Simulation summary

r²SCAN+rVV10 gives a (11-20)-oriented AlCoRhRu surface (space group P3m1, no. 156) (8.2 Å thick film) a total magnetic moment per atom of 0.9 μB/atom.